Simulation summary

crystal  symmetry  system  functional  remark  result
cubic TiTaVRh  F-43m  -  HSEsol  -  density of states within about 0.2 eV of the Fermi level 0.929 states/eV per atom; mean Fermi velocity 3.037 10⁵ m/s
rhombohedral BaMgPd<sub>2</sub>  R-3m  -  DFT (LDA)  -  density of states within about 0.2 eV of the Fermi level 0.412 states/eV per atom; mean Fermi velocity 5.280 10⁵ m/s
Pt4VMnTi2  No. 65  -  AM05  doubtful  density of states within about 0.2 eV of the Fermi level 0.970 states/eV per atom; spin polarisation near the Fermi level -19.28 %; largest spin moment on one atom 3.318 μB
tetragonal LuZrTi<sub>2</sub>P<sub>2</sub>  I4mm  +0.75% biaxial strain in the (001) plane  DFT-r2SCAN  -  density of states within about 0.2 eV of the Fermi level 0.696 states/eV per atom; energy relative to the unstrained cell 1.729 meV/atom; mean in-plane stress, positive in tension 2.066 GPa
D022 NbGa<sub>3</sub>  -  +1.6% uniaxial strain along [001]  DFT-PBEsol  -  density of states within about 0.2 eV of the Fermi level 0.169 states/eV per atom; mean Fermi velocity 3.511 10⁵ m/s; Drude plasma energy (in the basal plane) 2.227 eV; resistivity times mean free path, ρλ (mean over directions) 45.19 10⁻¹⁶ Ω m²; resistivity times mean free path, ρλ (in the basal plane) 51.34 10⁻¹⁶ Ω m²; resistivity times mean free path, ρλ (along c) 36.44 10⁻¹⁶ Ω m²
tetragonal Ta<sub>2</sub>Ti<sub>2</sub>GeSi  P4mm  -  DFT-HSE06  -  density of states within about 0.2 eV of the Fermi level 0.393 states/eV per atom
trigonal TiVCSi  P-3m1  -  DFT-HSE06  -  density of states within about 0.2 eV of the Fermi level 0.309 states/eV per atom
orthorhombic Ti<sub>2</sub>PtCuAl<sub>4</sub>  Amm2  -  TM  -  density of states within about 0.2 eV of the Fermi level 0.737 states/eV per atom
orthorhombic FeGa  Cmcm  -  DFT-HSE06  not the ground state  density of states within about 0.2 eV of the Fermi level 0.243 states/eV per atom; spin polarisation near the Fermi level -18.24 %; largest spin moment on one atom 2.952 μB
hexagonal AuCd<sub>5</sub>  P-62m  -  SCAN  -  density of states within about 0.2 eV of the Fermi level 0.193 states/eV per atom
trigonal TaPd<sub>2</sub>P<sub>2</sub>  P-3m1  on the lattice of ZrPd2P2  DFT (LDA)  -  density of states within about 0.2 eV of the Fermi level 0.543 states/eV per atom
tetragonal LaRuNiP<sub>2</sub>  I-4m2  -  r²SCAN-L  -  density of states within about 0.2 eV of the Fermi level 0.842 states/eV per atom
cubic Sr<sub>3</sub>InO  Pm-3m  -  DFT-r2SCAN  -  density of states within about 0.2 eV of the Fermi level 0.830 states/eV per atom
Nb3Rh  Pm-3n  -0.75% biaxial strain in the (001) plane  DFT-PBEsol  -  density of states within about 0.2 eV of the Fermi level 0.790 states/eV per atom; energy relative to the unstrained cell 2.632 meV/atom; mean in-plane stress, positive in tension -3.449 GPa
trigonal Mo<sub>2</sub>Zn  P-3m1  on the lattice of Mo2Al  DFT (LDA)  -  density of states within about 0.2 eV of the Fermi level 0.377 states/eV per atom; mean Fermi velocity 6.027 10⁵ m/s
Nb3W  Pm-3n  -  DFT-HSE06  -  density of states within about 0.2 eV of the Fermi level 1.042 states/eV per atom
tetragonal TiVGe  I4/mmm  -  optB86b-vdW  -  density of states within about 0.2 eV of the Fermi level 0.593 states/eV per atom
trigonal InSc<sub>3</sub>N<sub>2</sub>As<sub>2</sub>  P3m1  -  DFT-r2SCAN  -  density of states within about 0.2 eV of the Fermi level 0.433 states/eV per atom
Hg3CdSSe3  R3m  -  DFT (LDA)  -  density of states within about 0.2 eV of the Fermi level 0.474 states/eV per atom
rhombohedral Co<sub>2</sub>NiGe<sub>2</sub>  R3m  -  r²SCAN-L  -  density of states within about 0.2 eV of the Fermi level 0.514 states/eV per atom
MgGeZn3O5  Imm2  on the lattice of MgCdZn3O5  DFT-PBEsol  -  density of states within about 0.2 eV of the Fermi level 0.069 states/eV per atom
cubic La<sub>7</sub>In  Fm-3m  +4.5% uniaxial strain along [110]  AM05  -  density of states within about 0.2 eV of the Fermi level 1.284 states/eV per atom; energy relative to the unstrained cell 8.416 meV/atom; uniaxial stress, positive in tension 1.614 GPa
CrGa2  P6/mmm  -  DFT-HSE06  -  density of states within about 0.2 eV of the Fermi level 0.305 states/eV per atom; spin polarisation near the Fermi level -8.17 %; largest spin moment on one atom 4.056 μB
cubic Al<sub>3</sub>Si  Pm-3m  on the lattice of Al3Ge  DFT-PBEsol  doubtful  density of states within about 0.2 eV of the Fermi level 0.456 states/eV per atom; mean Fermi velocity 9.861 10⁵ m/s